Y3TaN4 (Cmmm), interstitial B | r2SCAN meta-GGA | binding energy of one added B atom -2.58 eV | volume that one added B atom takes up 19.7 Å³ | change of the cell's net moment with one B atom added 0.00 μB
ordered TiGe$_{0.5}$Si$_{0.5}$ (P2$_{1}$/m), B interstitial (B$_{i}$) | r2SCAN meta-GGA | binding energy of one added B atom -1.36 eV | volume that one added B atom takes up 7.6 Å³ | change of the cell's net moment with one B atom added 0.00 μB
Zr2Si (I4/mcm), interstitial B | r2SCAN meta-GGA | binding energy of one added B atom -1.43 eV | volume that one added B atom takes up 10.0 Å³ | change of the cell's net moment with one B atom added 0.00 μB
InNi$_{4}$Zr (F$\bar{4}$3m), B interstitial (B$_{i}$) | r2SCAN meta-GGA | binding energy of one added B atom -1.32 eV | volume that one added B atom takes up 10.6 Å³ | change of the cell's net moment with one B atom added 1.36 μB
MgSi$_{23}$ (Pm$\bar{3}$n), B interstitial (B$_{i}$) | r2SCAN meta-GGA (remark: with one Si atom pushed out of its site, with the framework broken) | binding energy of one added B atom -2.01 eV
Hf$_{2}$GeN (P6$_{3}$/mmc), B interstitial (B$_{i}$) | r2SCAN meta-GGA | binding energy of one added B atom -0.27 eV | volume that one added B atom takes up 2.2 Å³ | change of the cell's net moment with one B atom added 0.00 μB
SnPd$_{6}$Hf (P4/mmm), B interstitial (B$_{i}$) | r2SCAN meta-GGA | binding energy of one added B atom -0.39 eV | volume that one added B atom takes up 9.2 Å³ | change of the cell's net moment with one B atom added 0.00 μB
ordered Hf$_{0.5}$Ti$_{0.5}$C (R$\bar{3}$m), B interstitial (B$_{i}$) | r2SCAN meta-GGA | binding energy of one added B atom -1.30 eV | volume that one added B atom takes up 6.9 Å³ | change of the cell's net moment with one B atom added 0.00 μB
Zr7O8N4 (P1), interstitial B | r2SCAN meta-GGA (remark: may include the filling of a band) | binding energy of one added B atom -2.72 eV
Ga$_{2}$Ti$_{3}$N (P4$_{1}$32), B interstitial (B$_{i}$) | r2SCAN meta-GGA | binding energy of one added B atom -2.11 eV | volume that one added B atom takes up 8.7 Å³ | change of the cell's net moment with one B atom added 0.00 μB
AuHf$_{4}$C$_{2}$N (R$\bar{3}$m), B interstitial (B$_{i}$) | r2SCAN meta-GGA | binding energy of one added B atom 0.11 eV | volume that one added B atom takes up 3.0 Å³ | change of the cell's net moment with one B atom added 0.00 μB
Ta3GaC (Cmcm), interstitial B | r2SCAN meta-GGA | binding energy of one added B atom -1.63 eV | volume that one added B atom takes up 8.7 Å³ | change of the cell's net moment with one B atom added 0.00 μB